Computed values

SiGe<sub>2</sub>N<sub>4</sub> (#11) was studied in PBE+D3 (remark: doubtful: it includes the strain energy of another functional's geometry), where its formation enthalpy equals -0.4 eV/atom. Within GGA-PBEsol, MnFe<sub>2</sub>PdB<sub>2</sub> (#35) (+2% biaxial strain in the (100) plane) is found to have a density of states within about 0.4 eV of the Fermi energy of 0.785 states/eV per atom, a spin polarization ratio near the Fermi energy of -2.79 %, a largest local spin magnetic moment μ<sub>spin</sub> of 2.102 Bohr magnetons and a mean biaxial stress (tension positive) of 8.225 GPa. Within r²SCAN+D3(BJ), TaW<sub>2</sub>MoS<sub>8</sub> (#25) is found to have an atomic volume of 18 Å3/atom. Sn5ZnSSe5 (Pm) was studied in PET-OMat-S (machine-learned potential), where its G<sub>VRH</sub> equals 9.18 GPa, its modulus of elasticity (Hill average) equals 23.64 GPa, its Voigt-Reuss-Hill Poisson ratio ν<sub>VRH</sub> equals 0.287, its longitudinal sound velocity v<sub>l</sub> (polycrystalline) equals 2.457 km/s, its transverse acoustic velocity v<sub>T</sub> in polycrystalline form equals 1.342 km/s and its Debye temperature from elastic constants equals 144.3 K.